Computed values

amorphous InGaZnO4 (a-InGaZnO4), O atom (bonded to 4 In; 3.50 Å from the defect) at an O vacancy (charge +2; the missing O was bonded to 1 In and 2 Zn; nearest metals In at 2.2 Å, Zn at 2.4 Å, Zn at 2.5 Å, Ga at 2.7 Å and Ga at 2.8 Å)
functional: LAK on r2SCAN geometries
remark: such values missed their lab check; a learned potential made the glass
quadrupole coupling C_Q of ¹⁷O: 3.70 MHz